Computed values

compound  symmetry  system  theory  remark  result  observed
ordered Al0.75Ga0.25As  P-43m  -  DFT-PBE  -  directional harmonic mean hole mass ⟨1/mh*⟩⁻¹ 0.184 m0  -
GaS  P63mc  +2.25% shear strain between [1-100] and [11-20]  DFT (LDA)  -  directional harmonic mean hole mass ⟨1/mh*⟩⁻¹ 0.346 m0  -
TiO2  P3221  +1.6% biaxial strain in the (0001) plane  DFT (r2SCAN)  doubtful  directional harmonic mean hole mass ⟨1/mh*⟩⁻¹ 1.607 m0  unstrained TiO2 (anatase, I41/amd): hole mass = 0.8 m_e
TeCrO6  Pm  -  DFT-PBE  doubtful  directional harmonic mean hole mass ⟨1/mh*⟩⁻¹ 7.224 m0  -
Ga3AlP3As  R3m  -4.5% equibiaxial strain in (11-20), other strain components zero  PW91  -  directional harmonic mean hole mass ⟨1/mh*⟩⁻¹ 0.276 m0  -
W2MoO9  Cmmm  -  DFT-PBE  doubtful  directional harmonic mean hole mass ⟨1/mh*⟩⁻¹ 1.751 m0  -
ordered Ge0.1Si0.9  R3m  -  DFT-PBE  -  directional harmonic mean hole mass ⟨1/mh*⟩⁻¹ 0.205 m0  -
Ag2InGaS4  I-4  [001]–[100] shear strain: +5.4%  DFT-PBE  -  directional harmonic mean hole mass ⟨1/mh*⟩⁻¹ 0.322 m0; strain energy Es 5.319 meV per atom; shear stress 1.338 GPa  -
CdSn2ZnO4  Imm2  -  DFT (LDA)  -  directional harmonic mean hole mass ⟨1/mh*⟩⁻¹ 0.557 m0  -
ordered Mo0.5W0.5O3  P4mm  uniaxially strained by -3.6% along [110]  DFT-PBE  doubtful: the cells may differ in a second way, such as a distortion that only some of them made, so their differences needn't come from the stated change  directional harmonic mean hole mass ⟨1/mh*⟩⁻¹ 3.288 m0  -
Ga3AlP4  Cm  +2% biaxial strain in the (010) plane  DFT-PBEsol  -  directional harmonic mean hole mass ⟨1/mh*⟩⁻¹ 0.233 m0; strain energy Es 8.720 meV per atom; average in-plane stress (tensile positive) 3.498 GPa  -
CuGaSiO4  I212121  under an applied pressure of 3 GPa  optB88-vdW  doubtful  directional harmonic mean hole mass ⟨1/mh*⟩⁻¹ 7.369 m0  -
Y2TaNO8  Cm  -  DFT (r2SCAN)  doubtful  directional harmonic mean hole mass ⟨1/mh*⟩⁻¹ 3.414 m0  -
orthorhombic SiSe2  -  -  DFT (LDA)  -  directional harmonic mean hole mass ⟨1/mh*⟩⁻¹ 1.107 m0  -
GeSi2  C2/m  +3% uniaxial strain along [100], other dimensions held  DFT-PBE  -  directional harmonic mean hole mass ⟨1/mh*⟩⁻¹ 0.160 m0; strain energy Es 9.478 meV per atom; longitudinal stress in uniaxial tension (+) or compression (−) 4.588 GPa  -
Na2CoSnO4  C2/m  -  DFT-PBE  doubtful  directional harmonic mean hole mass ⟨1/mh*⟩⁻¹ 5.601 m0  -